Computed values

LiN3 (lithium azide) in R-3m, rhombohedral; DFT-PBEsol; computed bandgap energy: 3.61 eV
ScNbGa in P4/nmm, tetragonal; hybrid DFT (HSE06); computed bandgap energy: 0.00 eV